beta-carborundum, native Si interstitial, 3C polytype, charge +2, spin 1, about C3v symmetry, nucleus: Si with 4 C at 1.83 Å and 6 Si at 2.38 to 2.40 Å, part of the defect and with the most spin / DD-PBE0 on HSE06 geometries (remark: the ground state is unsure; the cell is far too small for this state; the isotropic part lacks core polarization) / Fermi-contact hyperfine coupling a for silicon-29 -1.95 MHz / anisotropic HF interaction constant b for ²⁹Si (defined by A∥ = a + 2b) 1.05 MHz
HCl adsorbate on a tetragonal WSi₂(112) slab with Si termination and a pre-existing N adlayer of 7.2 atoms nm⁻², cell cross-section 1.24 nm^2 / RPBE//rev-vdW-DF2 (remark: the same calculation in rev-vdW-DF2 missed its lab check on clean surfaces; the surface itself rearranges; an adsorbed state may be short-lived) / adsorption energy E_ads (negative = bound) 0.01 eV / adsorption energy relative to that on the clean surface (positive = destabilized) -0.01 eV
tantalum(III) nitride (P-62m), B at an interstitial site, another low-energy site, B kicks out an N and takes its site, B next to 1 N, host N displaced off lattice sites, 0.29 Å from the nearest ideal N site / RPBE on rescaled r2SCAN geometries (remark: not checked against measurements) / energy above the r2SCAN most stable configuration, 1-fold N-coordinated B with host N shifted from its lattice positions, ZPE not included 0.06 eV
near-interface C_O plus F in an a-SiO₂/a-InGaZnO₄ stack, depth in a-InGaZnO₄ = 4.0 Å, relative to interface 1 / HSE06 hybrid DFT (remark: one site in one model; one charge is only metastable; the glass itself may hold the carrier; includes a wider rearrangement of the stack; an unsure charge correction; this method missed its lab check) / +5/+3 CTL referenced to the VBM of amorphous InGaZnO₄ 3.19 eV
gaseous VCl3(NiPr2)⁻, triplet, anion of: trichloro(diisopropylamido)vanadium / ωB97M-V//ωB97X-D3(BJ) (remark: the singlet is spin-contaminated, so the true gap is probably about twice this) / ΔE(triplet → singlet) excluding zero-point energy 0.51 eV
chlorinated α-Al₂O₃(0001) (5.1 terminal Cl/nm², 5.1 bridging OH/nm²), C atom (in C2H5Zn; bonded to 3 H and C) of the adsorbed product of the step O-H* + ZnEt2 → O-ZnEt* + C2H6, surface concentration Γ = 0.73 nm⁻² / PBEsol ΔSCF on r2SCAN+rVV10 geometries (remark: its lab check passed, but had no case like this; the product may have lower forms) / C 1s core ionization energy (relative to the vacuum level of the surface with no adsorbate, calibrated using one experimental peak) 289.92 eV
Zn2SnO4 (P4122), Sr on Zn's site, on the 4c site with 4 O neighbours at a mean 1.99 Å / r2SCAN with HSE06 band edges / maximum stable charge state, q_max 1 e / lowest stable defect charge state 0.00 e
monoclinic gallia, Mg-Zn pair (Mg_Ga–Zn_Ga), charge -1, spin 1/2, on the Ga site with 4 O at a mean 1.84 Å and the Ga site with 6 O at a mean 2.00 Å, about C1 symmetry, nucleus: Ga with 4 O at 1.83 to 1.86 Å, 3.3 Å from the atom with the most spin / PBEsol on HSE06 geometries / nuclear quadrupole coupling constant (NQCC) of gallium-69 -17.9 MHz / N↑ − N↓ in the atom's Voronoi cell -0.001 electrons